Calculated properties

## amorphous In-Ga-Zn-O (In:Ga:Zn = 1:3:2), O atom (bonded to 1 In and 3 Zn; 2.70 Å from the defect) at an O vacancy (charge 0; the missing O was bonded to 1 Ga and 3 Zn; nearest metals Zn at 1.4 Å, Ga at 1.6 Å, Zn at 2.0 Å, Zn at 2.0 Å and Ga at 3.1 Å)
r²SCAN results
remark: not checked against measurements; a learned potential made the glass; with the core hole its sign may differ
initial-state contribution to the O 1s binding energy shift from the average over O atoms in the defect-free film: -0.28 eV
initial-state O 1s core-level shift (CLS) from the same atom's binding energy in the pristine structure: 0.43 eV

## InGaZnO4 quenched into the amorphous state at 3 K ps⁻¹, O atom (bonded to 2 In and 1 Ga; 3.31 Å from the defect) at an O vacancy holding one H (charge +1; as H on metal; the missing O was bonded to 2 Ga and 1 Zn; nearest metals Ga at 1.7 Å, Zn at 1.8 Å, Ga at 2.1 Å, Zn at 3.6 Å and In at 3.6 Å)
r²SCAN results
remark: not checked against measurements; a learned potential made the glass; includes a lasting rearrangement of the glass; without the cell's charged background, about 0.2 eV higher per unit of positive charge; with the core hole its sign may differ
initial-state contribution to the O 1s binding energy shift from the average over O atoms in the defect-free film: -0.13 eV
initial-state O 1s core-level shift (CLS) from the same atom's binding energy in the pristine structure: 0.00 eV

## amorphous In-Ga-Zn-O (In:Ga:Zn = 1:3:6), O atom (bonded to 2 Ga and 2 Zn; to 1 Ga and 2 Zn without the defect; 2.74 Å from the defect) at interstitial H (charge -1; as H on metal; nearest metals Zn at 1.6 Å, Zn at 1.7 Å, Zn at 2.7 Å, Zn at 3.0 Å and Zn at 3.0 Å)
r²SCAN results
remark: not checked against measurements; a learned potential made the glass; usually not the lowest form at this charge; without the cell's charged background, about 0.2 eV higher per unit of positive charge; with the core hole its sign may differ
initial-state contribution to the O 1s binding energy shift from the average over O atoms in the defect-free film: -0.23 eV
initial-state O 1s core-level shift (CLS) from the same atom's binding energy in the pristine structure: -0.15 eV

## amorphous In-Zn-O with In:Zn = 1:3, O atom (bonded to 1 In and 3 Zn; 3.30 Å from the defect) at an O vacancy (charge +2; the missing O was bonded to 3 In and 1 Zn; nearest metals Zn at 1.7 Å, In at 2.6 Å, In at 2.7 Å, In at 2.8 Å and Zn at 3.2 Å)
r²SCAN results
remark: not checked against measurements; a learned potential made the glass; includes a lasting rearrangement of the glass; without the cell's charged background, about 0.2 eV higher per unit of positive charge; with the core hole its sign may differ
initial-state contribution to the O 1s binding energy shift from the average over O atoms in the defect-free film: 0.38 eV
initial-state O 1s core-level shift (CLS) from the same atom's binding energy in the pristine structure: -0.22 eV

## amorphous In-Ga-Zn-O (In:Ga:Zn = 2:1:1), O atom (bonded to 3 Ga; 3.34 Å from the defect) at an O vacancy (charge 0; the missing O was bonded to 2 Ga and 1 Zn; nearest metals Ga at 1.4 Å, Ga at 1.5 Å, Zn at 2.1 Å, Ga at 2.8 Å and Ga at 3.7 Å)
r²SCAN results
remark: not checked against measurements; a learned potential made the glass; with the core hole its sign may differ
initial-state contribution to the O 1s binding energy shift from the average over O atoms in the defect-free film: 0.56 eV
initial-state O 1s core-level shift (CLS) from the same atom's binding energy in the pristine structure: 0.12 eV

## amorphous In-Ga-O with In:Ga = 3:1, O atom (bonded to 4 In; 3.44 Å from the defect) at an O vacancy (charge +2; the missing O was bonded to 3 In; nearest metals In at 2.3 Å, In at 2.5 Å, In at 2.6 Å, In at 2.6 Å and Ga at 3.5 Å)
r²SCAN results
remark: not checked against measurements; a learned potential made the glass; without the cell's charged background, about 0.2 eV higher per unit of positive charge; with the core hole its sign may differ
initial-state contribution to the O 1s binding energy shift from the average over O atoms in the defect-free film: 0.23 eV
initial-state O 1s core-level shift (CLS) from the same atom's binding energy in the pristine structure: 0.11 eV

## amorphous In-Ga-Zn-O (In:Ga:Zn = 1:4:1), O atom (bonded to 2 In and 2 Ga; to 1 In and 2 Ga without the defect; 2.74 Å from the defect) at an O vacancy (charge 0; the missing O was bonded to 1 In and 2 Ga; nearest metals Ga at 1.6 Å, Ga at 1.7 Å, In at 2.0 Å, Ga at 3.0 Å and Ga at 3.3 Å)
r²SCAN results
remark: not checked against measurements; a learned potential made the glass; with the core hole its sign may differ
initial-state contribution to the O 1s binding energy shift from the average over O atoms in the defect-free film: -0.05 eV
initial-state O 1s core-level shift (CLS) from the same atom's binding energy in the pristine structure: 0.11 eV

## amorphous In-Ga-Zn-O (In:Ga:Zn = 1:1:4), O atom (bonded to 1 Ga and 3 Zn; 3.56 Å from the defect) at an O vacancy (charge +2; the missing O was bonded to 1 Ga and 3 Zn; nearest metals Zn at 1.8 Å, Zn at 2.3 Å, Zn at 2.3 Å, Ga at 2.3 Å and Ga at 3.2 Å)
r²SCAN results
remark: not checked against measurements; a learned potential made the glass; includes a lasting rearrangement of the glass; without the cell's charged background, about 0.2 eV higher per unit of positive charge; with the core hole its sign may differ
initial-state contribution to the O 1s binding energy shift from the average over O atoms in the defect-free film: 0.15 eV
initial-state O 1s core-level shift (CLS) from the same atom's binding energy in the pristine structure: -0.13 eV